Al₅As₃In₂P₄ [R3m, No. 160]; PBEsol; E_f -0.4 eV/atom
AlBi₂ClS₄ [C2/m, No. 12]; PBEsol; calculated E_gap 1.7 eV
Ti2AlO [P63/mmc]; LDA; density of electronic states g(E) within roughly 0.2 eV on either side of the Fermi level 0.671 states/eV per atom
3R-copper indium oxide, uniaxial [1-100] strain of -0.5%; PBEsol; mean transverse normal strain 0.134 %
Ba₂LiO₆Ru [Fm-3m, No. 225]; WC; E_f -2.1 eV/atom
Au₆La₂Zn [P-3m1, No. 164]; HISS; density of electronic states g(E) within roughly 0.2 eV on either side of the Fermi level 0.351 states/eV per atom
ST12 germanium, biaxial ε∥ = +1.5%, (100) plane; PBEsol; calculated direct gap Eg,dir 0.316 eV
C₁₀H₂I₂O₂S₂ [P2₁/c, No. 14]; optB88-vdW; electron effective mass 2.88 m₀